Relaxed structures from a DFT study of interstitial K in InAl3As4 (P-43m)

They can include metastable forms and reference structures, such as a clean host or a free molecule. Learned potentials proposed many of the starting structures, and made any amorphous part.

A periodic cell (Al36As48In12K, charge -1), relaxed in r2SCAN:
97
Lattice="5.7807 11.5614 5.7807 5.7807 5.7807 -11.5614 -5.7807 11.5614 -5.7807" pbc="T T T"
Al 0.012 14.483 -14.466
Al 2.861 17.365 -14.473
Al 2.883 11.58 -14.418
As 4.253 13.12 -13.066
As 1.488 15.878 -13.071
As 4.219 18.873 -13.09
Al 2.878 8.7 -11.55
In -0.025 11.587 -11.555
Al -2.862 14.456 -11.565
Al 2.872 14.499 -11.558
In -0.016 17.387 -11.561
In 5.756 17.418 -11.559
Al 2.873 20.274 -11.572
As 4.271 10.097 -10.075
As 1.483 13.111 -10.06
As -1.511 15.864 -10.058
As 4.252 15.893 -10.059
As 1.49 18.896 -10.053
As 4.285 21.662 -10.101
As 7.215 18.951 -10.042
Al 2.941 23.247 -8.815
Al 2.92 5.798 -8.678
Al 5.779 8.714 -8.688
Al 2.874 11.584 -8.701
Al -0.004 14.495 -8.653
Al 5.767 14.499 -8.693
Al 2.87 17.389 -8.661
Al 5.731 20.294 -8.655
Al 8.533 17.479 -8.637
As 1.521 21.83 -7.487
As 4.273 7.335 -7.304
As 1.48 10.098 -7.319
As 7.28 10.103 -7.305
As -1.532 13.096 -7.31
As 4.256 13.094 -7.344
As 1.5 15.884 -7.253
As 7.247 15.89 -7.294
As 4.233 18.899 -7.262
As 10.027 18.882 -7.271
As 7.265 21.648 -7.269
As 4.292 24.663 -7.317
In -0.177 17.418 -5.948
Al 2.81 20.437 -5.939
In 0.026 5.78 -5.751
Al 2.872 8.72 -5.815
In -0.019 11.596 -5.799
In 5.778 11.63 -5.807
Al 2.897 14.432 -5.792
Al -2.883 14.492 -5.787
Al 8.685 14.521 -5.838
In 5.76 17.374 -5.762
As 0.668 19.731 -5.107
As 7.321 13.15 -4.361
As 1.474 7.364 -4.305
As -1.535 10.095 -4.302
As 4.267 10.104 -4.332
As -4.286 13.109 -4.298
As 1.497 13.075 -4.278
As 4.387 15.705 -4.329
As -1.49 15.883 -4.288
As 10.07 15.866 -4.296
As 7.285 18.868 -4.261
As 4.248 21.621 -4.293
K 2.26 17.828 -3.698
Al 2.806 5.807 -2.974
Al -0.145 20.418 -2.959
Al -0.006 2.894 -2.864
Al -0.034 8.721 -2.903
Al 5.76 8.744 -2.908
Al 2.882 11.554 -2.898
Al -0.02 14.444 -2.89
Al 5.756 20.233 -2.876
Al 2.867 23.132 -2.912
Al 5.845 14.413 -2.843
Al 3.928 16.241 -1.874
As 4.118 7.359 -1.659
As 1.499 4.304 -1.515
As 1.45 10.106 -1.509
As 4.266 13.034 -1.515
As 1.457 15.756 -1.458
As 7.355 15.86 -1.496
As -1.49 18.898 -1.546
As 4.277 18.854 -1.505
As 1.492 21.62 -1.528
In 0.004 0.022 -0.027
In -0.003 5.826 -0.019
Al 2.873 8.745 -0.015
In 5.765 11.531 -0.008
Al 2.935 14.458 0.024
In 0.024 17.377 -0.034
Al 2.902 20.229 -0.023
As 1.504 7.333 1.49
As 4.082 10.258 1.53
As 7.27 13.085 1.488
As 1.517 18.864 1.506
As 4.282 15.863 1.576
Al 2.891 5.825 2.873

A periodic cell (Al18As24In6K, charge +1), relaxed in r2SCAN with forces of up to 0.11 eV/Å left:
49
Lattice="-5.7807 -5.7807 5.7807 -5.7807 5.7807 5.7807 -5.7807 0 -11.5614" pbc="T T T"
As -7.286 1.467 -7.3
Al -8.669 -2.767 -5.788
In -5.768 0.005 -5.777
Al -8.667 2.773 -5.782
As -7.266 -1.48 -4.261
As -10.055 1.466 -4.268
As -10.162 -4.174 -4.188
Al -11.489 2.973 -2.976
Al -5.776 -2.882 -2.89
Al -8.651 0.001 -2.875
Al -2.891 -0.021 -2.911
Al -11.633 -2.807 -2.815
Al -5.705 2.801 -2.814
As -12.953 1.605 -1.601
As -7.254 -4.247 -1.474
As -10.011 -1.52 -1.501
As -4.274 -1.503 -1.524
As -7.281 1.48 -1.479
As -10.046 4.273 -1.485
Al -8.653 -2.892 0.027
K -14.446 0 -0.002
In -11.406 0.02 0.021
In -5.78 -0.037 -0.001
In -0.147 0.022 -0.022
Al -8.655 2.884 -0.004
As -10.031 -4.296 1.497
As -7.288 -1.504 1.517
As -1.549 -1.517 1.492
As -4.279 1.482 1.474
As -7.295 4.271 1.483
As -12.952 -1.598 1.601
As -10.008 1.541 1.551
Al -5.852 2.807 2.81
Al -5.788 -2.883 2.883
Al -8.668 -0.02 2.904
Al -2.909 0.001 2.868
Al -14.435 0.019 3.01
As -7.331 -4.244 4.226
As -4.384 4.188 4.178
As -10.047 -1.508 4.292
As -4.296 -1.479 4.251
As -7.309 1.489 4.275
Al -8.689 2.89 5.747
Al -8.686 -2.898 5.777
In -11.559 -0.016 5.781
In -5.794 0.006 5.769
As -7.296 -1.506 7.256
As -10.084 1.537 7.252
Al -8.686 0.02 8.548

A periodic cell (Al36As48In12K, charge -1), relaxed in r2SCAN:
97
Lattice="5.7807 11.5614 5.7807 5.7807 5.7807 -11.5614 -5.7807 11.5614 -5.7807" pbc="T T T"
As 1.409 18.893 -15.926
As 1.503 15.818 -13.064
As 4.261 24.615 -13.074
In 5.789 11.568 -11.551
In -0.004 17.335 -11.555
In 5.776 23.132 -11.555
Al 2.779 14.287 -11.45
Al 2.863 20.254 -11.525
In 4.865 18.285 -10.603
As 4.27 10.055 -10.065
As -1.485 15.795 -10.059
As 1.408 12.958 -9.981
As 1.462 18.843 -10.033
As 4.279 21.656 -10.033
As 4.164 15.688 -9.914
Al 5.769 8.693 -8.664
Al 8.657 11.544 -8.676
Al 5.811 20.212 -8.679
Al 2.88 23.126 -8.665
Al 5.78 25.999 -8.668
Al 2.891 11.516 -8.637
Al -0.014 14.44 -8.62
Al 5.775 14.404 -8.638
Al 2.862 17.34 -8.624
As 4.288 7.265 -7.318
As 1.494 10.027 -7.265
As 7.269 10.069 -7.283
As 4.254 13.041 -7.262
As -1.528 13.053 -7.267
As 7.275 15.829 -7.28
As 10.02 18.845 -7.308
As 1.5 21.596 -7.287
As 7.285 21.626 -7.271
As 4.26 24.63 -7.283
As 1.483 15.816 -7.236
As 4.264 18.869 -7.241
Al -2.88 8.655 -5.774
Al 2.938 8.657 -5.806
In 0.002 11.561 -5.764
In 5.78 11.558 -5.788
Al 2.875 14.42 -5.762
Al 8.663 14.434 -5.788
Al -2.895 14.47 -5.794
In -0.011 17.329 -5.768
In 5.761 17.335 -5.774
In 11.509 17.32 -5.83
Al 8.662 20.226 -5.78
In 5.723 23.076 -5.788
Al 2.883 25.991 -5.767
Al 2.868 20.212 -5.744
As 1.602 7.16 -4.387
As -1.475 10.015 -4.277
As 4.302 10.046 -4.306
As 7.286 13.058 -4.284
As -1.517 15.842 -4.284
As 4.269 15.815 -4.273
As 10.052 15.816 -4.283
As 1.491 18.823 -4.256
As 7.287 18.832 -4.276
As 1.518 13.039 -4.246
As 4.248 21.595 -4.248
Al 0.252 8.558 -2.978
Al -3.004 11.646 -3.031
Al 2.931 5.725 -2.886
Al -2.874 5.761 -2.887
Al 5.748 8.652 -2.889
Al 2.918 11.496 -2.891
Al 5.782 14.424 -2.908
Al -0.001 14.459 -2.918
Al 2.879 17.312 -2.889
Al 8.671 17.32 -2.9
Al -0.005 20.208 -2.885
Al 5.782 20.212 -2.889
Al 2.876 23.11 -2.876
As -1.621 13.201 -1.636
As 1.487 4.27 -1.517
As 4.288 7.242 -1.507
As -1.478 7.277 -1.533
As 1.643 10.018 -1.512
As 4.284 13.053 -1.534
As 1.494 15.827 -1.498
As 7.296 15.798 -1.529
As 4.264 18.835 -1.52
As 1.502 21.596 -1.497
K -1.127 10.348 -1.203
In 5.768 17.294 -0.053
Al 2.921 8.644 -0.03
In 5.767 11.542 -0.01
Al 2.906 14.426 -0.024
As 1.518 7.293 1.508
As 4.29 10.023 1.505
As 1.602 13.05 1.483
As 7.274 13.045 1.508
As 4.277 15.827 1.485
As 1.52 18.84 1.518
Al 2.887 11.526 2.865
Al 5.768 14.436 2.88

A periodic cell (Al18As24In6K, charge -1), relaxed in r2SCAN with forces of up to 0.12 eV/Å left:
49
Lattice="-5.7807 -5.7807 5.7807 -5.7807 5.7807 5.7807 -5.7807 0 -11.5614" pbc="T T T"
As -7.268 -1.482 -10.025
Al -8.637 -0.003 -8.622
As -10.045 -1.506 -7.266
As -7.281 1.549 -7.24
In -11.528 0.015 -5.767
In -5.758 0.026 -5.802
Al -8.669 -2.827 -5.721
Al -8.558 2.937 -5.62
As -7.276 -1.429 -4.274
As -10.059 -4.203 -4.224
As -13.019 -1.474 -4.215
As -10.035 1.514 -4.242
Al -5.781 -2.847 -2.938
Al -8.675 0.015 -2.865
Al -2.925 0.019 -2.894
Al -11.497 2.97 -2.906
Al -11.542 -2.848 -2.819
Al -14.243 0.118 -2.623
As -7.359 -4.134 -1.573
As -4.249 -1.559 -1.525
As -7.269 1.484 -1.514
As -10.025 4.302 -1.507
As -10.051 -1.466 -1.439
As -12.923 1.677 -1.39
As -15.586 -1.383 -1.209
In -5.805 -0.104 -0.051
Al -8.691 2.821 -0.007
Al -8.696 -2.883 0.076
In -17.274 0.004 0.069
In -11.567 0.007 0.069
As -7.452 4.401 1.349
As -4.225 1.34 1.441
As -7.271 -1.56 1.55
As -10.074 1.502 1.548
As -10.099 -4.251 1.552
As -12.989 -1.471 1.652
Al -6.726 1.98 2.008
Al -5.742 -2.923 2.893
Al -14.466 0.041 2.899
Al -8.619 0.037 2.929
Al -11.517 -2.872 2.995
As -7.207 -4.347 4.251
As -10.003 -1.504 4.346
As -7.278 1.525 4.375
In -11.64 0.197 5.627
Al -8.544 -3.022 5.761
Al -8.654 2.895 5.823
As -9.998 1.497 7.33
K -10.368 -1.578 7.601

A periodic cell (Al18As24In6K, atomic moments summing to 0.4 μB), relaxed in r2SCAN:
49
Lattice="-5.7807 -5.7807 5.7807 -5.7807 5.7807 5.7807 -5.7807 0 -11.5614" pbc="T T T"
As -7.346 1.624 -7.394
K -6.979 -1.28 -7.081
Al -8.641 2.955 -5.813
Al -8.75 -3.074 -5.702
In -6.347 0.769 -5.02
As -9.929 1.397 -4.39
As -13.014 -1.506 -4.302
As -13.015 4.235 -4.316
As -10.077 -4.387 -4.194
As -7.298 -1.628 -4.169
Al -11.287 2.775 -2.981
Al -11.512 -2.869 -2.897
Al -14.401 -0.01 -2.914
Al -8.627 -0.048 -2.854
Al -2.818 -0.042 -2.889
As -7.212 -4.295 -1.513
As -15.819 -1.459 -1.515
As -10.038 -1.51 -1.483
As -4.206 -1.53 -1.514
As -12.997 1.462 -1.533
As -7.212 1.49 -1.534
As -9.933 4.27 -1.454
In -5.743 -0.028 -0.059
Al -8.587 -2.88 -0.049
In -11.516 0.004 0.022
Al -8.585 2.874 -0.038
As -4.303 1.577 1.395
As -12.994 -1.509 1.498
As -7.219 -1.499 1.477
As -9.972 1.497 1.476
As -7.226 4.266 1.494
As -9.848 -4.193 1.574
Al -2.995 0.061 2.715
Al -11.454 -2.859 2.912
Al -5.75 -2.912 2.856
Al -14.373 -0.076 2.939
Al -8.608 0.002 2.858
Al -11.466 2.837 2.895
Al -5.737 2.921 2.888
As -4.263 -1.545 4.247
As -7.226 1.505 4.239
As -7.252 -4.272 4.261
As -9.999 -1.438 4.287
Al -8.618 -2.849 5.734
In -5.766 -0.026 5.726
In -5.788 -5.778 5.761
In -11.518 0.015 5.807
Al -8.616 2.86 5.756
As -9.997 1.507 7.281

A periodic cell (Al36As48In12K, atomic moments summing to 0.4 μB), relaxed in r2SCAN:
97
Lattice="5.7807 11.5614 5.7807 5.7807 5.7807 -11.5614 -5.7807 11.5614 -5.7807" pbc="T T T"
As 4.166 18.964 -13.154
As 1.475 15.804 -13.078
In -0.001 17.335 -11.557
Al 2.84 20.279 -11.555
Al 2.759 14.277 -11.475
In 5.125 18.133 -10.759
As 4.273 10.047 -10.069
As -1.482 15.793 -10.069
As 1.421 12.965 -9.971
As 1.512 18.827 -10.049
As 4.288 21.616 -10.049
As 4.175 15.735 -9.928
Al 5.764 8.684 -8.667
Al -0.001 20.203 -8.68
Al 2.884 23.098 -8.673
Al 5.766 25.979 -8.685
Al 2.9 11.506 -8.64
Al -0.019 14.44 -8.626
Al 5.797 14.411 -8.648
Al 2.841 17.314 -8.6
Al 5.816 20.249 -8.638
As 4.29 7.258 -7.319
As 1.501 10.021 -7.272
As 7.252 10.081 -7.296
As -1.525 13.043 -7.28
As 4.255 13.053 -7.284
As 7.284 15.819 -7.276
As 4.274 18.849 -7.276
As 1.503 21.591 -7.287
As 4.257 24.613 -7.295
As 1.468 15.808 -7.225
As 7.295 21.64 -7.249
Al 2.942 8.654 -5.811
In 0.008 11.557 -5.78
In 5.769 11.569 -5.786
Al 2.878 14.416 -5.761
Al 8.673 14.42 -5.79
Al -2.885 14.462 -5.806
In -0.021 17.332 -5.756
In 5.773 17.334 -5.778
Al 2.879 20.206 -5.767
Al 8.669 20.215 -5.778
In 5.726 23.091 -5.778
Al 2.888 25.986 -5.78
As 1.611 7.16 -4.386
As -4.361 13.117 -4.366
As -1.477 10.009 -4.301
As 4.308 10.033 -4.303
As 7.297 13.045 -4.284
As -1.518 15.823 -4.275
As 4.281 15.81 -4.282
As 10.054 15.811 -4.292
As 1.507 18.821 -4.266
As 7.294 18.827 -4.277
As 4.257 21.584 -4.261
As 1.522 13.024 -4.248
Al 0.255 8.557 -2.983
Al -3.026 11.619 -3.046
Al 2.936 5.72 -2.891
Al 2.915 11.481 -2.883
Al 0.017 14.45 -2.912
Al 5.793 14.419 -2.909
Al 2.893 17.308 -2.9
Al 8.676 17.311 -2.904
Al 0.006 20.203 -2.892
Al 5.787 20.207 -2.894
Al 2.881 23.097 -2.887
As 1.497 4.266 -1.519
As 4.294 7.245 -1.521
As -1.479 7.254 -1.538
As 1.591 10.061 -1.472
As 4.289 13.042 -1.538
As 1.502 15.826 -1.504
As 7.299 15.797 -1.53
As -1.51 18.826 -1.52
As 4.271 18.827 -1.527
As 1.505 21.591 -1.505
K -1.214 10.279 -1.272
In 5.776 17.296 -0.055
In 0.012 5.773 0.007
Al 2.918 8.654 -0.046
In 5.778 11.545 -0.007
Al 2.931 14.445 -0.045
In 0 17.34 0.001
Al 2.899 20.205 -0.009
As 1.523 7.29 1.491
As 4.297 10.017 1.495
As 7.288 13.042 1.504
As 4.292 15.822 1.485
As 1.521 18.831 1.51
As 1.659 13.133 1.581
Al 2.878 5.766 2.88
Al 2.919 11.497 2.894
Al 5.784 14.43 2.877
Al 2.905 17.312 2.882
As 4.259 13.061 4.256
In 5.742 11.53 5.735

A periodic cell (Al18As24In6K, charge +1), relaxed in HSE06 with forces of up to 0.16 eV/Å left:
49
Lattice="-5.7807 -5.7807 5.7807 -5.7807 5.7807 5.7807 -5.7807 0 -11.5614" pbc="T T T"
As -7.299 -1.483 -10.035
As -7.317 1.525 -7.276
As -10.063 4.278 -7.275
Al -8.846 -2.735 -5.902
In -5.803 0.056 -5.769
Al -8.696 2.895 -5.766
As -10.141 -4.291 -4.285
As -7.298 -1.435 -4.268
As -10.084 1.525 -4.265
Al -11.631 -2.912 -2.93
Al -2.87 0.049 -2.896
Al -8.659 0.064 -2.905
Al -11.619 2.869 -2.896
Al -5.798 2.897 -2.875
Al -5.66 -2.736 -2.722
As -9.917 -1.658 -1.661
As -13.086 1.478 -1.514
As -7.295 1.527 -1.482
As -7.28 -4.29 -1.427
As -4.191 -1.393 -1.397
As -10.164 4.17 -1.391
In -11.371 -0.212 -0.193
Al -8.65 -2.911 0.05
In -5.811 0.043 0.047
Al -8.654 2.871 0.062
K -12.998 1.43 1.433
As -10.074 -4.257 1.524
As -13.071 -1.524 1.503
As -7.311 -1.48 1.52
As -10.047 1.482 1.519
As -4.296 1.551 1.513
As -7.294 4.283 1.538
Al -5.823 -2.891 2.866
Al -8.678 0.009 2.924
Al -2.899 0.055 2.862
Al -5.794 2.904 2.921
Al -14.62 -0.129 3.054
As -4.387 -1.39 4.186
As -7.295 -4.247 4.285
As -10.07 -1.501 4.277
As -7.314 1.532 4.292
Al -8.695 -2.874 5.776
In -11.546 -0.027 5.82
In -5.835 0.042 5.812
Al -8.663 2.889 5.833
In -5.821 5.76 5.751
As -7.323 -1.491 7.283
As -10.074 1.511 7.302
Al -8.703 0.003 8.67

A periodic cell (Al18As24In6K, net moment 1 μB), relaxed in HSE06:
49
Lattice="-5.7807 -5.7807 5.7807 -5.7807 5.7807 5.7807 -5.7807 0 -11.5614" pbc="T T T"
Al -8.625 -0.019 -8.644
As -10.036 -1.508 -7.283
As -7.264 1.508 -7.281
As -10.017 4.252 -7.211
In -11.49 -0.002 -5.751
In -5.761 -0.003 -5.804
In -11.531 5.77 -5.753
Al -8.672 -2.847 -5.745
Al -8.629 2.872 -5.748
As -10.051 -4.267 -4.283
As -12.975 -1.52 -4.259
As -7.271 -1.455 -4.281
As -10.022 1.506 -4.251
As -13.044 4.269 -4.273
Al -11.525 -2.901 -2.864
Al -5.746 -2.83 -2.935
Al -8.645 0.004 -2.865
Al -2.915 -0.022 -2.946
Al -11.512 2.922 -2.906
Al -14.284 0.135 -2.738
As -7.409 -4.114 -1.645
As -10.052 -1.478 -1.496
As -4.258 -1.5 -1.506
As -7.267 1.513 -1.498
As -10.025 4.29 -1.508
As -12.959 1.612 -1.403
Al -8.696 -2.834 0.03
In -11.53 -0.021 0.038
In -5.785 -0.013 -0.019
Al -8.659 2.894 -0.009
As -10.058 -4.272 1.487
As -13.045 -1.505 1.521
As -7.268 -1.498 1.513
As -4.249 1.411 1.517
As -10.038 1.518 1.504
As -7.293 4.272 1.481
Al -11.548 -2.895 2.889
Al -5.742 -2.879 2.873
Al -14.465 -0.014 2.851
Al -8.698 -0.019 2.866
Al -5.865 2.697 3.049
As -7.187 -4.382 4.168
As -10.058 -1.514 4.255
As -7.369 1.4 4.38
In -11.746 0.2 5.57
Al -8.498 -3.081 5.682
Al -8.679 2.904 5.808
K -10.125 -1.434 7.205
As -10.054 1.526 7.278

A periodic cell (Al18As24In6K, charge -1), relaxed in HSE06 with forces of up to 0.12 eV/Å left:
49
Lattice="-5.7807 -5.7807 5.7807 -5.7807 5.7807 5.7807 -5.7807 0 -11.5614" pbc="T T T"
As -7.362 1.642 -7.45
As -9.988 -1.55 -7.315
K -6.9 -1.207 -7.019
Al -8.62 2.936 -5.799
Al -8.717 -3.089 -5.665
In -6.595 0.931 -4.863
As -9.954 1.382 -4.406
As -13.014 -1.491 -4.311
As -13.011 4.228 -4.279
As -10.1 -4.396 -4.189
As -7.303 -1.677 -4.158
Al -11.275 2.772 -2.978
Al -11.521 -2.865 -2.899
Al -8.627 -0.051 -2.866
Al -14.392 0.001 -2.907
Al -2.816 -0.02 -2.904
As -7.223 -4.314 -1.487
As -15.808 -1.46 -1.51
As -10.037 -1.518 -1.477
As -4.202 -1.544 -1.543
As -12.991 1.501 -1.549
As -7.213 1.476 -1.523
As -9.903 4.236 -1.484
In -5.735 -0.05 -0.071
Al -8.602 -2.902 -0.021
In -11.512 0.019 0
Al -8.585 2.856 -0.042
As -4.311 1.58 1.378
As -9.878 -4.269 1.509
As -12.977 -1.488 1.496
As -7.215 -1.509 1.485
As -9.969 1.494 1.479
As -7.235 4.255 1.493
Al -2.976 0.087 2.709
Al -11.446 -2.893 2.886
Al -5.722 -2.898 2.862
Al -14.374 -0.07 2.932
Al -8.6 0.002 2.858
Al -11.491 2.803 2.899
Al -5.729 2.935 2.882
As -7.229 1.525 4.232
As -7.239 -4.261 4.253
As -9.994 -1.447 4.275
Al -8.61 -2.843 5.73
In -5.762 -0.039 5.688
In -11.509 -0.007 5.808
Al -8.61 2.885 5.761
In -5.795 5.767 5.758
As -9.983 1.507 7.274

A periodic cell (Al18As24In6K, charge +1), relaxed in DD-RSH-CAM with forces of up to 0.15 eV/Å left:
49
Lattice="-5.7807 -5.7807 5.7807 -5.7807 5.7807 5.7807 -5.7807 0 -11.5614" pbc="T T T"
As -7.3 -1.484 -10.034
As -7.318 1.526 -7.276
As -10.061 4.277 -7.276
Al -8.846 -2.736 -5.901
In -5.802 0.057 -5.77
Al -8.695 2.897 -5.765
As -10.141 -4.291 -4.285
As -7.298 -1.435 -4.268
As -10.083 1.527 -4.264
Al -11.632 -2.912 -2.93
Al -2.87 0.048 -2.896
Al -8.659 0.065 -2.905
Al -11.619 2.868 -2.895
Al -5.799 2.898 -2.875
Al -5.662 -2.737 -2.723
As -9.913 -1.663 -1.666
As -13.086 1.477 -1.51
As -7.296 1.529 -1.483
As -7.281 -4.29 -1.427
As -4.19 -1.395 -1.398
As -10.163 4.169 -1.392
In -11.368 -0.214 -0.196
Al -8.65 -2.911 0.05
In -5.812 0.043 0.047
Al -8.655 2.871 0.063
K -12.998 1.429 1.433
As -10.074 -4.256 1.526
As -13.071 -1.52 1.502
As -7.313 -1.48 1.521
As -10.05 1.482 1.519
As -4.295 1.552 1.513
As -7.295 4.282 1.539
Al -5.823 -2.891 2.866
Al -8.68 0.01 2.924
Al -2.898 0.055 2.862
Al -5.794 2.904 2.921
Al -14.619 -0.128 3.053
As -4.386 -1.391 4.186
As -7.296 -4.246 4.285
As -10.07 -1.501 4.275
As -7.315 1.532 4.291
Al -8.695 -2.873 5.776
In -11.545 -0.028 5.82
In -5.835 0.042 5.813
Al -8.663 2.888 5.833
In -5.822 5.759 5.75
As -7.325 -1.491 7.284
As -10.073 1.512 7.303
Al -8.702 0.003 8.672

A periodic cell (Al18As24In6K, net moment 1 μB), relaxed in DD-RSH-CAM with forces of up to 0.16 eV/Å left:
49
Lattice="-5.7807 -5.7807 5.7807 -5.7807 5.7807 5.7807 -5.7807 0 -11.5614" pbc="T T T"
Al -8.625 -0.019 -8.646
As -10.039 -1.508 -7.289
As -7.267 1.51 -7.283
As -10.016 4.25 -7.217
In -5.763 -0.007 -5.802
Al -8.676 -2.844 -5.748
In -11.49 -0.001 -5.747
Al -8.63 2.873 -5.749
As -10.043 -4.26 -4.274
As -12.985 -1.521 -4.26
As -7.276 -1.463 -4.276
As -13.049 4.268 -4.277
As -10.016 1.51 -4.247
Al -2.915 -0.023 -2.953
Al -11.53 -2.899 -2.866
Al -5.741 -2.826 -2.934
Al -8.643 0.004 -2.863
Al -11.515 2.924 -2.91
Al -14.282 0.137 -2.735
As -7.425 -4.098 -1.661
As -10.046 -1.487 -1.503
As -4.25 -1.499 -1.505
As -7.268 1.519 -1.499
As -10.024 4.283 -1.509
As -12.956 1.616 -1.4
Al -8.695 -2.83 0.035
In -17.306 -0.008 0.031
In -11.527 -0.026 0.038
In -5.783 -0.012 -0.019
Al -8.652 2.9 -0.005
As -10.06 -4.268 1.488
As -13.046 -1.512 1.524
As -7.266 -1.496 1.52
As -4.248 1.416 1.518
As -10.036 1.523 1.502
As -7.281 4.275 1.485
Al -11.543 -2.889 2.895
Al -5.738 -2.885 2.868
Al -14.466 -0.019 2.852
Al -8.704 -0.02 2.866
Al -5.864 2.692 3.054
As -7.185 -4.388 4.161
As -10.056 -1.51 4.269
As -7.375 1.395 4.382
In -11.759 0.205 5.56
Al -8.494 -3.086 5.68
Al -8.684 2.897 5.811
K -10.126 -1.436 7.204
As -10.058 1.509 7.275

A periodic cell (Al18As24In6K, charge -1), relaxed in DD-RSH-CAM with forces of up to 0.11 eV/Å left:
49
Lattice="-5.7807 -5.7807 5.7807 -5.7807 5.7807 5.7807 -5.7807 0 -11.5614" pbc="T T T"
As -7.363 1.638 -7.45
As -9.986 -1.551 -7.314
K -6.904 -1.208 -7.02
Al -8.623 2.938 -5.803
Al -8.717 -3.091 -5.667
In -6.594 0.927 -4.867
As -9.948 1.383 -4.404
As -13.012 -1.492 -4.308
As -13.009 4.226 -4.277
As -10.098 -4.398 -4.187
As -7.302 -1.676 -4.161
Al -11.271 2.773 -2.975
Al -11.519 -2.867 -2.896
Al -8.63 -0.056 -2.863
Al -14.391 0.002 -2.908
Al -2.817 -0.022 -2.903
As -12.991 1.503 -1.551
As -7.223 -4.313 -1.49
As -15.81 -1.457 -1.512
As -10.041 -1.52 -1.473
As -4.202 -1.545 -1.542
As -7.213 1.477 -1.53
As -9.909 4.245 -1.474
In -5.736 -0.05 -0.072
Al -8.603 -2.903 -0.023
In -11.515 0.02 0.002
Al -8.585 2.856 -0.044
As -4.311 1.582 1.378
As -9.88 -4.274 1.505
As -12.977 -1.495 1.497
As -7.217 -1.511 1.485
As -9.967 1.495 1.479
As -7.238 4.253 1.492
Al -2.978 0.083 2.708
Al -11.439 -2.892 2.888
Al -5.722 -2.897 2.862
Al -14.374 -0.072 2.933
Al -8.598 0.003 2.858
Al -11.489 2.804 2.898
Al -5.729 2.937 2.882
As -7.228 1.527 4.233
As -7.241 -4.259 4.25
As -9.991 -1.444 4.276
Al -8.609 -2.841 5.731
In -5.761 -0.039 5.689
In -11.511 -0.005 5.809
Al -8.608 2.887 5.762
In -5.796 5.769 5.758
As -9.982 1.509 7.274
